Compound & Theory & Remark & σ[ε(+2/0)] across sites at the VBM [eV] & Standard deviation over sites at the valence band maximum of the transition level ε(+2/0) relative to the VBM [eV] \\
\hline
self-trapped holes (a peroxide at charge +2) in amorphous In-Ga-Zn oxide (In:Ga:Zn = 2:3:1) & HSE & a learned potential made the glass; not checked against measurements, and a related check on crystals missed & 0.25 & 0.19 \\